DFT results

When V_O near the interface of m-ZrO2 (001) over amorphous SiO2 (in monoclinic ZrO2, 0.8 Å from interface 2, at a 2-Zr coordinated site) is calculated with HSE06 (remark: one site in one model; this method missed its lab check), the E_t − E_V (+2/+1, m-ZrO2) is 3.78 eV, the E_C(m-ZrO2) − E(+2/+1) is 1.43 eV, the E_t − E_v (+2/+1), a-SiO2 is 4.41 eV, the CTL (+2/+1) depth below the a-SiO2 CBM is 3.07 eV, the E_t − E_V (+1/0, m-ZrO2) is 4.38 eV and the E_C(m-ZrO2) − E(+1/0) is 0.83 eV.